Simulation summary

With HSE06, we obtain for the (010) surface of Al4P2AsSb (Cm) (8.1 Å film) an EA of 4.01 eV.
Calculations on V(Se)^{0} in a sheet of GeSe (36-atom cell) with LDA yield an EA of 3.83 eV.
With PBEsol, we obtain for the (11-20) surface of GeSi2C2Sn (P3m1) (7.0 Å film) an EA of 4.31 eV.
With PBE0+D3(BJ)-ATM, we obtain for the (11-20) surface of CdZn3O4 (P3m1) (8.4 Å film) an EA of 4.05 eV.
Calculations on a thin film exposing the (100) face of SrCaTi2O6 (about 8 Å thick, with Se for the outermost O) with PBE0+D3(BJ) yield an EA of 5.23 eV.
Experimentally, SnSe2 (P-3m1) has an electron affinity of 5.18 eV (n-type). Calculations on a 2D sheet of 1T-SnSe2 (P-3m1) (2 layers) with PBE+D3 yield an EA of 5.31 eV.
With HSE06@PBE, we obtain for the (10-10) surface of Cd5MgS5Se (P31m) (6.2 Å film) an EA of 3.68 eV.
With LDA, we obtain for the (11-20) surface of GaAlP2 (P3m1) (3.8 Å film) an EA of 4.08 eV.
Calculations on the (100) surface of Si2CGe (Pmn21) (10.1 Å film) with PBE yield an EA of 4.70 eV.
With RPBE, we obtain for a 2D sheet of HfZrSeS3O2 (under -2% of biaxial strain in its plane) (remark: doubtful) an EA of 3.99 eV.
With PBE+D3, we obtain for a 2D sheet of In4Se3S (Cm) (1 layer) (remark: doubtful) an EA of 4.37 eV.
Calculations on the (110) surface of cubic AlP (11.7 Å film) with revPBE+D3(BJ) yield an EA of 4.33 eV.
Calculations on a 2D sheet of Sn2SiGeSe6S2 with HSE06@PBE yield an EA of 5.47 eV.
Calculations on the (11-20) surface of Al2PAs (P3m1) (9.9 Å film) with PBE+D2 yield an EA of 3.89 eV.
In the lab, NaCl (Fm-3m) shows an electron affinity of 0.5 eV. Calculations on the (110) surface of rock salt NaCl (12.1 Å film) with PBE+D3(BJ) yield an EA of 1.99 eV.
With HSE06, we obtain for a 2D sheet of rhombohedral CrBr3 (2 layers) an EA of 4.51 eV.
With LDA, we obtain for the (11-20) surface of SnGe (P3m1) (8.6 Å film, hydrogen-capped) an EA of 4.14 eV.
Measurements on TiO2 (phase not stated) find an electron affinity of 4.1 eV (from conduction band minimum versus vacuum). With r²SCAN, we obtain for the (001) surface of baddeleyite-type TiO2 (P21/c) (7.4 Å film) an EA of 4.75 eV.
Calculations on a 2D sheet of Hf2ZrSe6 (C2/m) (1 layer) with LDA yield an EA of 5.40 eV.
Calculations on the (11-20) surface of BiGaO3 (R3c) (5.5 Å film) with PBEsol yield an EA of 2.73 eV.
With PBE, we obtain for a (110) film of ScInN2 (about 9 Å thick ({100} on the underlying cubic axes)) an EA of 3.66 eV.
Calculations on the (001) surface of Ir2SbAsS2 (P21) (5.9 Å film) with PBEsol yield an EA of 4.52 eV.
With LDA, we obtain for a sheet of WSeTe (P63mc) (2 layers) (remark: doubtful) an EA of 4.75 eV.
As measured, MgO (rocksalt, Fm-3m) has an electron affinity of 0.85 eV (300 K). With LDA, we obtain for the (10-10) surface of B4 MgO (14.3 Å film) an EA of 2.89 eV.
Calculations on the (11-20) surface of GaAlSb2 (R3m) (8.6 Å film) with PBE yield an EA of 3.99 eV.
Calculations on the (11-20) surface of InScSe3 (P63/mmc) (8.6 Å film) with rev-vdW-DF2 yield an EA of 4.40 eV.
With HSE06, we obtain for a 2D sheet of Sn2MgCdO4 (remark: doubtful) an EA of 3.45 eV.
In experiments on the (110) surface of GaAs (F-43m), the electron affinity is 4.07 eV (single crystal, (110) face, photoelectric threshold minus gap). With r²SCAN, we obtain for the (110) surface of zinc blende GaAs (F-43m) (12.1 Å film) an EA of 3.97 eV.
Calculations on the (101) surface of rutile MgF2 (7.7 Å film) with PBE yield an EA of 2.43 eV.
Measurements on GaN (wurtzite, P63mc) find an electron affinity of 4.2 eV. With PBE0@PBE, we obtain for the (110) surface of zinc-blende GaN (F-43m) (4.8 Å film) an EA of 3.68 eV.
With PBE, we obtain for the (010) surface of GaAl4AsSb4 (P1) (8.7 Å film) an EA of 4.04 eV.
With PBEsol, we obtain for the (11-20) surface of CdHgSeTe (R3m) (4.5 Å film) an EA of 3.88 eV.